DFT results

When NiCaAs in P-6m2, No. 187 is calculated with r2SCAN meta-GGA, the shear modulus is 42 GPa and the Young's modulus is 108 GPa.

When BaCdThO4 in Cmc21 is calculated with r2SCAN meta-GGA, the volume is 17 Å³ per atom.

We ran DFT (PBE) on Hf3N4 in Cm and found that its formation energy is -1.4 eV per atom.

When Ni2P2O7 in P-31m, No. 162 is calculated with HSE06 hybrid DFT, the calculated band gap is 5.4 eV.

We ran r2SCAN meta-GGA on CsF2 in Pa-3, No. 205 and found that its calculated least direct gap is 2.30 eV.

When Mo3C2 in P63/mmc, No. 194 is calculated with r2SCAN meta-GGA, the density is 8.98 g/cm³, the cohesive energy is 6.38 eV/atom and the states at Fermi level is 0.695 per eV per atom.

When ordered Rb0.5K0.5CoO2 in I-4, No. 82 is calculated with r2SCAN meta-GGA, the largest atomic moment is 2.54 μB, the magnetisation is 0.00 T and the lead of parallel spins over the best other order is -292 meV per magnetic atom.

We ran DFT (PBE) on Sc3Tm2S5 in R-3m, No. 166 and found that its density is 5.63 g/cm³, its energy above competing phases is 3 meV/atom and its states at Fermi level is 0.53 per eV per atom.